r2SCAN predicts that Nb2Si3C5 (I-4m2) (-3.6% biaxial strain in the (001) plane, other dimensions held) has a DOS within ~0.2 eV of E_F of 0.237 states/eV per atom, a strain energy of 49.91 meV atom⁻¹ and an average of the two in-plane principal stresses (tension taken as positive) of -19.88 GPa.
r2SCAN predicts that La2Ni4Sb2CN (C2/m) (uniaxial strain ε = +1.5% along [010]) has a DOS within ~0.2 eV of E_F of 0.675 states/eV per atom, a strain energy of 1.387 meV atom⁻¹ and a longitudinal stress in uniaxial tension (+) or compression (−) of 1.789 GPa.
HSE06 gives SrYZn2Ga2 (P-3m1) a DOS within ~0.2 eV of E_F of 0.300 states/eV per atom.
r2SCAN predicts that Au7Zn2 (P-31m) has a DOS within ~0.2 eV of E_F of 0.241 states/eV per atom.